## Ru₆Nb₅Ge (Immm, no. 71)
r2SCAN meta-GGA results
main component Vzz of the EFG tensor at Ge: -2.01 ×10²¹ V/m²
(Vxx − Vyy)/Vzz at the Ge site: 0.31
magnitude of e²qQ/h at the Ge site: 9.54 MHz
highest-frequency Ge NQR line: 1.58 MHz

## AlHgCl₄ (P1̄, no. 2)
r2SCAN+rVV10 results
main component Vzz of the EFG tensor at Al: 1.40 ×10²¹ V/m²
(Vxx − Vyy)/Vzz at the Al site: 0.17
magnitude of e²qQ/h at the Al site: 4.97 MHz
highest-frequency Al NQR line: 1.48 MHz

## IrRh₂V (Cmcm, no. 63)
r2SCAN meta-GGA results
main component Vzz of the EFG tensor at V: -1.60 ×10²¹ V/m²
(Vxx − Vyy)/Vzz at the V site: 0.17
magnitude of e²qQ/h at the V site: 2.01 MHz
highest-frequency V NQR line: 0.429 MHz
main component Vzz of the EFG tensor at Rh: -2.59 ×10²¹ V/m²
(Vxx − Vyy)/Vzz at the Rh site: 0.93

## Sn₄Rh₃Sr₂ (Fmmm, no. 69)
r2SCAN meta-GGA results
main component Vzz of the EFG tensor at Sr: 5.19 ×10²¹ V/m²
(Vxx − Vyy)/Vzz at the Sr site: 0.48
magnitude of e²qQ/h at the Sr site: 38.2 MHz
highest-frequency Sr NQR line: 6.26 MHz
main component Vzz of the EFG tensor at Sn: -15.8 ×10²¹ V/m²
(Vxx − Vyy)/Vzz at the Sn site: 0.25

## YTaFe2 (P4/mmm)
r2SCAN meta-GGA results
main component Vzz of the EFG tensor at Fe: 1.92 ×10²¹ V/m²
(Vxx − Vyy)/Vzz at the Fe site: 0.00

## CaSn2 (Cmmm)
r2SCAN meta-GGA results
main component Vzz of the EFG tensor at Ca: -0.41 ×10²¹ V/m²
(Vxx − Vyy)/Vzz at the Ca site: 0.48
magnitude of e²qQ/h at the Ca site: 0.401 MHz
highest-frequency Ca NQR line: 0.084 MHz

## Ti₄Te₅S (C2/m, no. 12)
r2SCAN meta-GGA results
main component Vzz of the EFG tensor at S: -2.25 ×10²¹ V/m²
(Vxx − Vyy)/Vzz at the S site: 0.26
magnitude of e²qQ/h at the S site: 3.78 MHz
highest-frequency S NQR line: 1.91 MHz

## AmI2·2H2O (C2/c)
r2SCAN meta-GGA results
main component Vzz of the EFG tensor at O: -13.2 ×10²¹ V/m²
(Vxx − Vyy)/Vzz at the O site: 0.81
magnitude of e²qQ/h at the O site: 8.20 MHz
highest-frequency O NQR line: 2.24 MHz
main component Vzz of the EFG tensor at I: 10.1 ×10²¹ V/m²
(Vxx − Vyy)/Vzz at the I site: 0.91

## CrMn₃Na₃Se₈ (R3̄m, no. 166)
r2SCAN meta-GGA results
main component Vzz of the EFG tensor at Na: -0.49 ×10²¹ V/m²
(Vxx − Vyy)/Vzz at the Na site: 0.10
magnitude of e²qQ/h at the Na site: 1.22 MHz
highest-frequency Na NQR line: 0.612 MHz
main component Vzz of the EFG tensor at Mn: 0.52 ×10²¹ V/m²
(Vxx − Vyy)/Vzz at the Mn site: 0.25

## Sc₂Cd₃Ge₃O₁₂ (Ia3̄d, no. 230)
r2SCAN meta-GGA results
main component Vzz of the EFG tensor at Ge: -4.59 ×10²¹ V/m²
(Vxx − Vyy)/Vzz at the Ge site: 0.00
magnitude of e²qQ/h at the Ge site: 21.8 MHz
highest-frequency Ge NQR line: 3.63 MHz
main component Vzz of the EFG tensor at O: 8.44 ×10²¹ V/m²
(Vxx − Vyy)/Vzz at the O site: 0.14

## Ti2Al (P63/mmc)
r2SCAN meta-GGA results
main component Vzz of the EFG tensor at Al: 0.80 ×10²¹ V/m²
(Vxx − Vyy)/Vzz at the Al site: 0.00
magnitude of e²qQ/h at the Al site: 2.83 MHz
highest-frequency Al NQR line: 0.850 MHz

## MnNi₃Na₆Sb₂O₁₂ (P2, no. 3)
r2SCAN+U results
main component Vzz of the EFG tensor at Mn: 2.94 ×10²¹ V/m²
(Vxx − Vyy)/Vzz at the Mn site: 0.03
magnitude of e²qQ/h at the Mn site: 23.5 MHz
highest-frequency Mn NQR line: 7.04 MHz

## MgSc2S4 (Pnma)
r2SCAN meta-GGA results
main component Vzz of the EFG tensor at Mg: -0.93 ×10²¹ V/m²
(Vxx − Vyy)/Vzz at the Mg site: 0.60
magnitude of e²qQ/h at the Mg site: 4.48 MHz
highest-frequency Mg NQR line: 1.27 MHz

## AgPd₂Ba₂ (C2/c, no. 15)
r2SCAN meta-GGA results
main component Vzz of the EFG tensor at Ba: 9.50 ×10²¹ V/m²
(Vxx − Vyy)/Vzz at the Ba site: 0.43
magnitude of e²qQ/h at the Ba site: 54.2 MHz
highest-frequency Ba NQR line: 27.9 MHz
main component Vzz of the EFG tensor at Pd: 12.6 ×10²¹ V/m²
(Vxx − Vyy)/Vzz at the Pd site: 0.72

## ScCaKBr₆ (P3̄1c, no. 163)
r2SCAN+rVV10 results
main component Vzz of the EFG tensor at Br: 10.7 ×10²¹ V/m²
(Vxx − Vyy)/Vzz at the Br site: 0.80
magnitude of e²qQ/h at the Br site: 79.9 MHz
highest-frequency Br NQR line: 44.0 MHz

## AgZr₃C (Cmcm, no. 63)
r2SCAN meta-GGA results
main component Vzz of the EFG tensor at Ag: 7.83 ×10²¹ V/m²
(Vxx − Vyy)/Vzz at the Ag site: 0.42
main component Vzz of the EFG tensor at C: 0.41 ×10²¹ V/m²
(Vxx − Vyy)/Vzz at the C site: 0.16

## MnNi5Al4 (P4/mmm)
r2SCAN meta-GGA results
main component Vzz of the EFG tensor at Mn: 0.84 ×10²¹ V/m²
(Vxx − Vyy)/Vzz at the Mn site: 0.00
magnitude of e²qQ/h at the Mn site: 6.69 MHz
highest-frequency Mn NQR line: 2.01 MHz

## C₇H₁₂AgBrN₂O₇S (P1̄, no. 2)
r2SCAN+rVV10 results
main component Vzz of the EFG tensor at Ag: -19.8 ×10²¹ V/m²
(Vxx − Vyy)/Vzz at the Ag site: 0.52
main component Vzz of the EFG tensor at S: 1.20 ×10²¹ V/m²
(Vxx − Vyy)/Vzz at the S site: 0.04
magnitude of e²qQ/h at the S site: 2.02 MHz
highest-frequency S NQR line: 1.01 MHz

## Fe₃Mg₂Sb (R3̄m, no. 166)
r2SCAN meta-GGA results
main component Vzz of the EFG tensor at Mg: -0.91 ×10²¹ V/m²
(Vxx − Vyy)/Vzz at the Mg site: 0.00
magnitude of e²qQ/h at the Mg site: 4.38 MHz
highest-frequency Mg NQR line: 1.31 MHz
main component Vzz of the EFG tensor at Fe: -7.13 ×10²¹ V/m²
(Vxx − Vyy)/Vzz at the Fe site: 0.28

## Hf₈C₄ON₃ (R3̄m, no. 166)
r2SCAN meta-GGA results
main component Vzz of the EFG tensor at O: -0.70 ×10²¹ V/m²
(Vxx − Vyy)/Vzz at the O site: 0.00
magnitude of e²qQ/h at the O site: 0.431 MHz
highest-frequency O NQR line: 0.129 MHz
main component Vzz of the EFG tensor at N: -0.62 ×10²¹ V/m²
(Vxx − Vyy)/Vzz at the N site: 0.68

## FeCo2Zn (P4/mmm)
r2SCAN meta-GGA results
main component Vzz of the EFG tensor at Zn: 1.44 ×10²¹ V/m²
(Vxx − Vyy)/Vzz at the Zn site: 0.00
magnitude of e²qQ/h at the Zn site: 4.26 MHz
highest-frequency Zn NQR line: 1.28 MHz

## ThTeO₅ (C2/c, no. 15)
r2SCAN meta-GGA results
main component Vzz of the EFG tensor at Th: -11.9 ×10²¹ V/m²
(Vxx − Vyy)/Vzz at the Th site: 0.79
magnitude of e²qQ/h at the Th site: 895 MHz
highest-frequency Th NQR line: 245 MHz
main component Vzz of the EFG tensor at Te: 22.4 ×10²¹ V/m²
(Vxx − Vyy)/Vzz at the Te site: 0.75

## SnZnCu₂Se₂S₂ (Fmm2, no. 42)
r2SCAN meta-GGA results
main component Vzz of the EFG tensor at Cu: 2.18 ×10²¹ V/m²
(Vxx − Vyy)/Vzz at the Cu site: 0.06
magnitude of e²qQ/h at the Cu site: 11.6 MHz
highest-frequency Cu NQR line: 5.80 MHz
main component Vzz of the EFG tensor at Zn: -0.97 ×10²¹ V/m²
(Vxx − Vyy)/Vzz at the Zn site: 0.57

## K₅BrCl₄ (R3̄m, no. 166)
r2SCAN+rVV10 results
main component Vzz of the EFG tensor at Br: 1.96 ×10²¹ V/m²
(Vxx − Vyy)/Vzz at the Br site: 0.00
magnitude of e²qQ/h at the Br site: 14.6 MHz
highest-frequency Br NQR line: 7.32 MHz